Relaxed structures from a DFT study of CH2CH2I adsorbed on Rh(111) precovered with 1.9 (Cp) per nm²

They can include metastable forms and reference structures, such as a clean host or a free molecule. Learned potentials proposed many of the starting structures, and made any amorphous part.

A slab (C17H19IRh100), relaxed in rev-vdW-DF2 with the first 50 atoms held:
137
Lattice="13.4753 0 0 -6.7377 11.67 0 0 0 25" pbc="T T F"
Rh 0 1.556 6
Rh 2.695 1.556 6
Rh 5.39 1.556 6
Rh 8.085 1.556 6
Rh 10.78 1.556 6
Rh -1.347 3.89 6
Rh 1.348 3.89 6
Rh 4.043 3.89 6
Rh 6.738 3.89 6
Rh 9.433 3.89 6
Rh -2.695 6.224 6
Rh 0 6.224 6
Rh 2.695 6.224 6
Rh 5.39 6.224 6
Rh 8.085 6.224 6
Rh -4.043 8.558 6
Rh -1.347 8.558 6
Rh 1.348 8.558 6
Rh 4.043 8.558 6
Rh 6.738 8.558 6
Rh -5.39 10.892 6
Rh -2.695 10.892 6
Rh 0 10.892 6
Rh 2.695 10.892 6
Rh 5.39 10.892 6
Rh 1.348 0.778 8.2
Rh 4.043 0.778 8.2
Rh 6.738 0.778 8.2
Rh 9.433 0.778 8.2
Rh 12.128 0.778 8.2
Rh 0 3.112 8.2
Rh 2.695 3.112 8.2
Rh 5.39 3.112 8.2
Rh 8.085 3.112 8.2
Rh 10.78 3.112 8.2
Rh -1.347 5.446 8.2
Rh 1.348 5.446 8.2
Rh 4.043 5.446 8.2
Rh 6.738 5.446 8.2
Rh 9.433 5.446 8.2
Rh -2.695 7.78 8.2
Rh 0 7.78 8.2
Rh 2.695 7.78 8.2
Rh 5.39 7.78 8.2
Rh 8.085 7.78 8.2
Rh -4.043 10.114 8.2
Rh -1.347 10.114 8.2
Rh 1.348 10.114 8.2
Rh 4.043 10.114 8.2
Rh 6.738 10.114 8.2
Rh 0.005 4.663 10.347
Rh 5.402 0.001 10.375
Rh 8.086 0 10.376
Rh 1.336 2.323 10.368
Rh 4.041 2.341 10.384
Rh 6.743 2.336 10.378
Rh 9.429 2.323 10.367
Rh 12.133 2.318 10.376
Rh 2.71 4.655 10.371
Rh 5.389 4.668 10.374
Rh 8.073 4.661 10.362
Rh 10.774 4.671 10.377
Rh -1.352 7.009 10.359
Rh 1.357 7.008 10.361
Rh 4.058 7.003 10.371
Rh 6.724 7.004 10.379
Rh 9.426 7 10.363
Rh -5.385 9.344 10.392
Rh -2.697 9.339 10.354
Rh -0.009 9.35 10.389
Rh 5.392 9.348 10.361
Rh 2.699 9.354 10.373
Rh -6.736 11.667 10.373
Rh -4.05 11.667 10.373
Rh 4.041 11.661 10.391
Rh 5.362 1.543 12.5
Rh 2.701 1.569 12.506
Rh 10.781 1.587 12.5
Rh -1.34 3.9 12.519
Rh 1.331 3.902 12.512
Rh 9.431 3.888 12.521
Rh 0.017 6.208 12.513
Rh 2.67 6.237 12.505
Rh 8.086 6.222 12.508
Rh 1.35 8.526 12.504
Rh 6.728 8.547 12.508
Rh -4.072 8.571 12.549
Rh -1.323 8.562 12.547
Rh 4.047 8.565 12.513
Rh -2.696 10.898 12.51
Rh 8.086 1.57 12.602
Rh 6.747 3.897 12.599
Rh -2.692 6.168 12.563
Rh 5.393 10.884 12.605
Rh -0.003 1.58 12.709
Rh 4.027 3.884 12.704
Rh 5.387 6.248 12.699
Rh -5.378 10.889 12.69
Rh -0.019 10.887 12.704
Rh 2.702 10.888 12.698
C 8.052 0.993 14.64
C 6.254 4.202 14.638
C 5.916 11.174 14.644
C 6.881 0.091 14.702
C 9.238 0.116 14.696
C 12.838 0.974 14.708
C 0.769 1.271 14.73
C 4.897 3.614 14.7
C 3.924 4.672 14.733
C 6.061 5.668 14.699
C 4.654 5.956 14.73
I -2.738 7.759 14.738
C 0.6 10.398 14.733
C 2.077 10.414 14.732
C 7.276 10.597 14.697
C -5.233 11.66 14.723
H 5.909 0.413 15.081
H 10.192 0.473 15.08
H 12.077 1.653 15.096
H 1.198 2.19 15.135
H 4.713 2.608 15.082
H 2.918 4.585 15.144
H 6.836 6.339 15.074
H 4.218 6.872 15.133
H 0.026 9.559 15.13
H 2.668 9.592 15.139
H 7.47 9.587 15.063
H -4.219 11.563 15.114
H 8.057 1.928 15.209
H 7.075 3.753 15.207
H 5.115 10.692 15.216
H 1.548 7.201 15.286
H 0.035 5.268 15.353
C 1.208 6.789 16.245
C 0.388 5.739 16.278
H 0.03 5.315 17.219
H 1.565 7.276 17.156

A slab (C17H19IRh100), relaxed in rev-vdW-DF2 with the first 50 atoms held:
137
Lattice="13.4753 0 0 -6.7377 11.67 0 0 0 25" pbc="T T F"
Rh 0 1.556 6
Rh 2.695 1.556 6
Rh 5.39 1.556 6
Rh 8.085 1.556 6
Rh 10.78 1.556 6
Rh -1.347 3.89 6
Rh 1.348 3.89 6
Rh 4.043 3.89 6
Rh 6.738 3.89 6
Rh 9.433 3.89 6
Rh -2.695 6.224 6
Rh 0 6.224 6
Rh 2.695 6.224 6
Rh 5.39 6.224 6
Rh 8.085 6.224 6
Rh -4.043 8.558 6
Rh -1.347 8.558 6
Rh 1.348 8.558 6
Rh 4.043 8.558 6
Rh 6.738 8.558 6
Rh -5.39 10.892 6
Rh -2.695 10.892 6
Rh 0 10.892 6
Rh 2.695 10.892 6
Rh 5.39 10.892 6
Rh 1.348 0.778 8.2
Rh 4.043 0.778 8.2
Rh 6.738 0.778 8.2
Rh 9.433 0.778 8.2
Rh 12.128 0.778 8.2
Rh 0 3.112 8.2
Rh 2.695 3.112 8.2
Rh 5.39 3.112 8.2
Rh 8.085 3.112 8.2
Rh 10.78 3.112 8.2
Rh -1.347 5.446 8.2
Rh 1.348 5.446 8.2
Rh 4.043 5.446 8.2
Rh 6.738 5.446 8.2
Rh 9.433 5.446 8.2
Rh -2.695 7.78 8.2
Rh 0 7.78 8.2
Rh 2.695 7.78 8.2
Rh 5.39 7.78 8.2
Rh 8.085 7.78 8.2
Rh -4.043 10.114 8.2
Rh -1.347 10.114 8.2
Rh 1.348 10.114 8.2
Rh 4.043 10.114 8.2
Rh 6.738 10.114 8.2
Rh -0.002 4.663 10.348
Rh 2.7 4.667 10.345
Rh 8.081 4.664 10.349
Rh 6.739 11.663 10.349
Rh 2.702 0.004 10.377
Rh 5.382 0.007 10.377
Rh 8.085 0.002 10.378
Rh 10.773 0.001 10.373
Rh 1.359 2.325 10.368
Rh 4.048 2.329 10.372
Rh 6.742 2.322 10.391
Rh 9.429 2.32 10.373
Rh 12.115 2.323 10.373
Rh 5.386 4.675 10.378
Rh 10.775 4.672 10.363
Rh -4.045 7.005 10.359
Rh -1.354 7.01 10.355
Rh 1.355 7.008 10.351
Rh 4.052 7.009 10.371
Rh 6.727 7.009 10.378
Rh -0.008 9.342 10.374
Rh 2.7 9.341 10.378
Rh 5.389 9.331 10.375
Rh 8.083 9.326 10.404
Rh -2.7 9.355 10.396
Rh -0.005 1.571 12.507
Rh -1.328 3.896 12.508
Rh 1.337 3.904 12.511
Rh 4.028 3.914 12.511
Rh 6.728 3.891 12.504
Rh 9.43 3.913 12.506
Rh -2.684 6.165 12.546
Rh 0.021 6.214 12.515
Rh 2.661 6.21 12.512
Rh 8.089 6.196 12.507
Rh -4.063 8.561 12.546
Rh 1.352 8.553 12.514
Rh -5.418 10.897 12.516
Rh 0.002 10.871 12.51
Rh 5.412 10.912 12.502
Rh 5.38 1.569 12.588
Rh -1.301 8.57 12.561
Rh 4.031 8.552 12.581
Rh 2.699 10.89 12.588
Rh 2.662 1.594 12.685
Rh 8.073 1.57 12.694
Rh 10.809 1.575 12.696
Rh 5.382 6.193 12.697
Rh 6.744 8.567 12.716
Rh -2.71 10.908 12.71
C 4.858 1.339 14.636
C 4.476 8.232 14.631
C 2.722 11.483 14.631
C 8.276 0.691 14.691
C 10.632 0.713 14.694
C 2.525 0.906 14.725
C 3.514 1.948 14.685
C 8.702 2.064 14.717
C 10.181 2.077 14.719
C 6.084 6.49 14.732
C 4.676 6.769 14.693
I -2.585 7.641 14.749
C 6.805 7.78 14.74
C 5.825 8.83 14.705
C -3.506 11.282 14.733
C -2.095 11.546 14.713
H 3.34 2.968 15.034
H 7.323 0.337 15.081
H 11.604 0.389 15.072
H 1.517 1.026 15.125
H 8.116 2.888 15.126
H 10.756 2.912 15.121
H 6.523 5.577 15.137
H 3.903 6.09 15.059
H 6.001 9.839 15.081
H -3.955 10.376 15.139
H -1.347 10.852 15.102
H 5.677 1.812 15.19
H 0.665 3.832 15.243
H 7.806 7.883 15.159
H 3.64 8.679 15.178
H 2.718 10.544 15.194
H 1.082 6.254 15.357
C 1.044 4.296 16.162
C 1.266 5.609 16.223
H 1.222 3.639 17.017
H 1.636 6.09 17.133

A slab (C17H19IRh100), relaxed in rev-vdW-DF2 with the first 50 atoms held:
137
Lattice="13.4753 0 0 -6.7377 11.67 0 0 0 25" pbc="T T F"
Rh 0 1.556 6
Rh 2.695 1.556 6
Rh 5.39 1.556 6
Rh 8.085 1.556 6
Rh 10.78 1.556 6
Rh -1.347 3.89 6
Rh 1.348 3.89 6
Rh 4.043 3.89 6
Rh 6.738 3.89 6
Rh 9.433 3.89 6
Rh -2.695 6.224 6
Rh 0 6.224 6
Rh 2.695 6.224 6
Rh 5.39 6.224 6
Rh 8.085 6.224 6
Rh -4.043 8.558 6
Rh -1.347 8.558 6
Rh 1.348 8.558 6
Rh 4.043 8.558 6
Rh 6.738 8.558 6
Rh -5.39 10.892 6
Rh -2.695 10.892 6
Rh 0 10.892 6
Rh 2.695 10.892 6
Rh 5.39 10.892 6
Rh 1.348 0.778 8.2
Rh 4.043 0.778 8.2
Rh 6.738 0.778 8.2
Rh 9.433 0.778 8.2
Rh 12.128 0.778 8.2
Rh 0 3.112 8.2
Rh 2.695 3.112 8.2
Rh 5.39 3.112 8.2
Rh 8.085 3.112 8.2
Rh 10.78 3.112 8.2
Rh -1.347 5.446 8.2
Rh 1.348 5.446 8.2
Rh 4.043 5.446 8.2
Rh 6.738 5.446 8.2
Rh 9.433 5.446 8.2
Rh -2.695 7.78 8.2
Rh 0 7.78 8.2
Rh 2.695 7.78 8.2
Rh 5.39 7.78 8.2
Rh 8.085 7.78 8.2
Rh -4.043 10.114 8.2
Rh -1.347 10.114 8.2
Rh 1.348 10.114 8.2
Rh 4.043 10.114 8.2
Rh 6.738 10.114 8.2
Rh 4.046 11.669 10.342
Rh 0.005 0.006 10.387
Rh 5.387 0.015 10.369
Rh 8.083 0.009 10.371
Rh -1.341 2.339 10.364
Rh 1.342 2.336 10.373
Rh 4.053 2.334 10.379
Rh 6.739 2.335 10.374
Rh 9.422 2.331 10.376
Rh 0.001 4.679 10.359
Rh 2.701 4.674 10.369
Rh 5.396 4.675 10.392
Rh 8.075 4.662 10.361
Rh 10.772 4.677 10.38
Rh -4.035 6.991 10.374
Rh -1.349 7.003 10.373
Rh 1.348 6.995 10.38
Rh 4.043 7 10.377
Rh 6.725 6.995 10.375
Rh -2.679 9.331 10.369
Rh -0.007 9.335 10.382
Rh 2.7 9.325 10.371
Rh 5.379 9.331 10.372
Rh 8.082 9.325 10.368
Rh -4.048 11.666 10.361
Rh 10.789 1.546 12.51
Rh 2.687 1.559 12.515
Rh -1.349 3.865 12.5
Rh 1.341 3.89 12.519
Rh 4.015 3.875 12.501
Rh 9.444 3.894 12.51
Rh 8.084 6.21 12.513
Rh -4.064 8.562 12.505
Rh 1.348 8.594 12.497
Rh 6.754 8.565 12.504
Rh -2.698 10.903 12.508
Rh -0.002 10.882 12.504
Rh 2.716 10.906 12.509
Rh 5.375 10.914 12.518
Rh 6.752 3.891 12.606
Rh -0.003 6.208 12.594
Rh 2.684 6.217 12.603
Rh -5.387 10.898 12.577
Rh 8.11 1.547 12.696
Rh -0.007 1.578 12.702
Rh 5.374 1.551 12.712
Rh -2.716 6.211 12.702
Rh 5.397 6.223 12.701
Rh -1.344 8.573 12.703
Rh 4.037 8.589 12.698
C 6.77 3.298 14.644
C -0.51 6.468 14.635
C 3.169 6.547 14.638
C 6.028 1.038 14.731
C 7.505 1.038 14.726
C 5.587 2.407 14.708
C 7.948 2.405 14.7
C -1.884 5.921 14.699
C 4.525 5.965 14.696
C -2.822 7.01 14.731
C 5.496 7.025 14.728
C -0.658 7.939 14.695
C 3.357 8.013 14.696
C -2.056 8.273 14.732
C 4.764 8.308 14.727
C -0.157 1.723 14.793
H -0.222 2.815 14.98
H 5.444 0.21 15.136
H 8.092 0.206 15.117
H 12.363 1.265 15.097
H 4.621 2.735 15.096
H 8.918 2.742 15.071
H -2.094 4.92 15.079
H 4.699 4.964 15.087
H -3.836 6.942 15.13
H 6.505 6.932 15.136
H 0.132 8.592 15.071
H 2.589 8.691 15.073
H -2.462 9.198 15.145
H 5.196 9.226 15.127
H 6.788 4.234 15.216
H 0.285 5.974 15.203
H 2.364 6.075 15.211
I -5.374 10.713 15.175
H 1.951 1.666 15.371
C 0.982 1.208 15.614
H 0.805 1.194 16.701

A slab (C17H19IRh100), relaxed in rev-vdW-DF2 with the first 50 atoms held:
137
Lattice="13.4753 0 0 -6.7377 11.67 0 0 0 25" pbc="T T F"
Rh 0 1.556 6
Rh 2.695 1.556 6
Rh 5.39 1.556 6
Rh 8.085 1.556 6
Rh 10.78 1.556 6
Rh -1.347 3.89 6
Rh 1.348 3.89 6
Rh 4.043 3.89 6
Rh 6.738 3.89 6
Rh 9.433 3.89 6
Rh -2.695 6.224 6
Rh 0 6.224 6
Rh 2.695 6.224 6
Rh 5.39 6.224 6
Rh 8.085 6.224 6
Rh -4.043 8.558 6
Rh -1.347 8.558 6
Rh 1.348 8.558 6
Rh 4.043 8.558 6
Rh 6.738 8.558 6
Rh -5.39 10.892 6
Rh -2.695 10.892 6
Rh 0 10.892 6
Rh 2.695 10.892 6
Rh 5.39 10.892 6
Rh 1.348 0.778 8.2
Rh 4.043 0.778 8.2
Rh 6.738 0.778 8.2
Rh 9.433 0.778 8.2
Rh 12.128 0.778 8.2
Rh 0 3.112 8.2
Rh 2.695 3.112 8.2
Rh 5.39 3.112 8.2
Rh 8.085 3.112 8.2
Rh 10.78 3.112 8.2
Rh -1.347 5.446 8.2
Rh 1.348 5.446 8.2
Rh 4.043 5.446 8.2
Rh 6.738 5.446 8.2
Rh 9.433 5.446 8.2
Rh -2.695 7.78 8.2
Rh 0 7.78 8.2
Rh 2.695 7.78 8.2
Rh 5.39 7.78 8.2
Rh 8.085 7.78 8.2
Rh -4.043 10.114 8.2
Rh -1.347 10.114 8.2
Rh 1.348 10.114 8.2
Rh 4.043 10.114 8.2
Rh 6.738 10.114 8.2
Rh 4.046 6.998 10.336
Rh 2.686 0.006 10.39
Rh 5.379 0.005 10.366
Rh 8.08 0.017 10.362
Rh 10.782 0.007 10.372
Rh 1.358 2.322 10.367
Rh 4.04 2.33 10.377
Rh 6.736 2.322 10.384
Rh 9.432 2.329 10.373
Rh 12.116 2.335 10.401
Rh 0.003 4.667 10.367
Rh 2.707 4.659 10.364
Rh 5.384 4.656 10.375
Rh 8.085 4.664 10.367
Rh 10.771 4.665 10.378
Rh -4.034 7.01 10.389
Rh -1.348 7.003 10.354
Rh 1.342 7.02 10.394
Rh 6.741 7.009 10.371
Rh -5.387 9.335 10.373
Rh -2.704 9.335 10.384
Rh 0.014 9.336 10.382
Rh 2.692 9.347 10.363
Rh 5.401 9.326 10.372
Rh -6.728 11.665 10.354
Rh -0.005 1.533 12.511
Rh -1.322 3.863 12.539
Rh 1.347 3.89 12.498
Rh 6.733 3.921 12.495
Rh -2.718 6.241 12.548
Rh 0.046 6.246 12.533
Rh 2.712 6.231 12.501
Rh 5.37 6.23 12.515
Rh 8.079 6.197 12.504
Rh 4.046 8.541 12.506
Rh -1.343 8.573 12.522
Rh -2.678 10.878 12.501
Rh -0.015 10.893 12.511
Rh 2.69 10.881 12.486
Rh 5.381 10.893 12.496
Rh 5.378 1.547 12.606
Rh 9.424 3.885 12.612
Rh -5.414 10.89 12.606
Rh 2.675 1.548 12.7
Rh 8.062 1.548 12.684
Rh 10.791 1.535 12.714
Rh 4.043 3.915 12.699
Rh 6.706 8.543 12.696
Rh -4.039 8.555 12.706
Rh 1.37 8.572 12.787
C 4.867 1.876 14.642
C 9.454 3.265 14.645
C -5.445 10.303 14.644
C 8.601 1.047 14.718
C 10.077 0.974 14.728
C 3.509 1.297 14.699
C 10.589 2.314 14.72
C 2.538 2.357 14.723
C 8.237 2.437 14.687
C 4.678 3.346 14.699
C 3.27 3.638 14.723
C 7.308 8.039 14.725
C 8.784 8.048 14.729
C 2.295 9.014 14.713
C -4.257 9.417 14.705
C 6.858 9.404 14.698
I -1.265 5.53 14.755
C 1.009 8.447 14.886
H 3.183 8.4 14.91
H 2.445 10.08 14.896
H 10.625 0.119 15.126
H 3.335 0.298 15.095
H 7.967 0.254 15.119
H 1.524 2.266 15.118
H 11.561 2.59 15.126
H 7.293 2.83 15.058
H 5.438 4.029 15.082
H 2.835 4.56 15.113
H -4.101 7.222 15.127
H 6.727 7.202 15.116
H -3.29 9.746 15.091
H 5.888 9.736 15.073
H 5.664 1.4 15.225
H 9.485 4.204 15.208
H 0.924 7.406 15.2
H 0.166 9.085 15.171
H -5.469 11.238 15.215
